## NiAu4Zn3 (110) surface in P4/mmm, 4.4 Å film
HSE06 results
workfunction: 4.60 eV

## Mg4IrPtAl2 in P-6m2
r²SCAN+SOC results
theoretical VBM–CBM gap: 0.00 eV

## Hf4TiN5 in I4/m
r²SCAN+SOC results
theoretical VBM–CBM gap: 0.00 eV

## CoCu5Pd3 in Imm2
EAM (force field) results
bulk elastic modulus: 138 GPa

## TiRh2Si in I4/mmm
r2SCAN results
density of states N(E) averaged over approximately EF ± 0.4 eV: 0.468 states/eV per atom

## Ti4C3Bi (11-20) surface in R-3m, 6.3 Å film
LDA results
workfunction: 3.56 eV

## CaZnPH (11-20) surface in P63mc, 6.0 Å film
r2SCAN results
valence band maximum below the vacuum level: 4.41 eV

## MgPb3S4 (11-20) surface in R-3m, 10.1 Å film
HSE06 results
theoretical VBM–CBM gap: 1.10 eV

## SrCaAuSi3 in Fmmm, As substituting for Si (site 1 of 2), 1 in 12
HSE06 results
density of states N(E) averaged over approximately EF ± 0.4 eV: 0.186 states/eV per atom

## Zr4CuNi in I422
PBEsol+DMFT results
largest long-lived d-shell local moment in the paramagnetic state: 0.045 μ_B
largest instantaneous d-shell moment m_inst: 1.034 μ_B
quasi-particle mass in units of the bare band mass: 1.026

## Be2Zn3Se5 (11-20) surface in R3m, 5.8 Å film
HSE06 results
surface energy γ: 0.38 J/m2

## MgTi3C in Pm-3m, silver replacing magnesium (Ag_Mg), 1 in 7
r2SCAN results
substitution energy: -0.20 eV

## Ca5ZnO6 in C2/m, sodium replacing calcium (Na_Ca) (site 3 of 3), 1 in 20
HSE06 results
theoretical width of the largest electronic gap close to EF: 4.955 eV
theoretical highest occupied to lowest unoccupied eigenvalue gap: 0.000 eV
total spin magnetic moment of the cell: 1 μ_B
maximum local spin moment: 0.134 μ_B

## Pd7PtSn in Fmm2
SevenNet-l3i5 (machine-learned potential) results
volume: 16.0 Å^3/atom

## CaSi2 in I41/amd, cadmium replacing calcium (Cd_Ca), 1 in 18
LDA results
density of states N(E) averaged over approximately EF ± 0.4 eV: 0.309 states/eV per atom

## Ca3HfTi2Ir3Ga3 in Imm2
r²SCAN+SOC results
E_f: -0.50 eV/atom

## TiW5PtAl in Pmm2
MACE-MPA-0 (machine-learned potential) results
E_f: -0.16 eV/atom

## SrYAgSe3 in P21/m
TASK results
electron effective mass m*: 0.45 mₑ

## TiTaSi in P31m, arsenic replacing silicon (As_Si) (6-fold site), 1 in 9
r2SCAN results
substitution energy: -0.04 eV

## NaSO4 in P-1, (001) surface, 17.3 Å film
r2SCAN results
electron affinity (EA): 3.11 eV

## LaBiO2Se (110) surface in P21/m, 10.3 Å film
PBEsol results
electron affinity (EA): 3.08 eV

## Ag9Cu (110) surface in P4/mmm, 6.1 Å film
LDA results
density of states N(E) averaged over approximately EF ± 0.2 eV: 0.287 states/eV per atom

## Cr2WMoC4 in Pmm2
rVV10 results
density of states N(E) averaged over approximately EF ± 0.4 eV: 0.301 states/eV per atom

## ZrW2O8, arsenic replacing oxygen (As_O) (1-fold site) in a sheet, 1 in 24
HSE06 results
remark: doubtful
electron affinity (EA): 5.77 eV

## Mg3Cd2Zn3Se8 in Pm, antimony replacing selenium (Sb_Se) (site 7 of 8), 1 in 16
PBEsol results
remark: doubtful: the moment doesn't fit the electron count, so bands are partly filled on this k-mesh
total spin magnetic moment of the cell: 0.774 μ_B
maximum local spin moment: 0.253 μ_B

## ScZrTi2P2 (100) surface in I4mm, 5.5 Å film
LDA results
density of states N(E) averaged over approximately EF ± 0.2 eV: 1.362 states/eV per atom

## Ti2Ni3Cu3 (10-10) surface in R32, 5.9 Å film
HSE06 results
density of states N(E) averaged over approximately EF ± 0.2 eV: 0.502 states/eV per atom

## Sr2Pt4Si3 in C2
r²SCAN+SOC results
density of states N(E) averaged over approximately EF ± 0.4 eV: 0.513 states/eV per atom

## CoPtSn8 in C222
N12 results
density of states N(E) averaged over approximately EF ± 0.4 eV: 0.446 states/eV per atom

## YCu2As2 (11-20) surface in P-3m1, 8.1 Å film
PBEsol results
workfunction: 4.39 eV

## Mg2CdZn2S5 (100) surface in I-4m2, 5.9 Å film
HSE06 results
surface energy γ: 0.54 J/m2

## Pb4Sn4Te5Se3 in Cm
r²SCAN+rVV10 results
average distance d_avg from Se to the 5 nearest atoms: 3.099 angstrom
average distance d_avg from Te to the 5 nearest atoms: 3.161 angstrom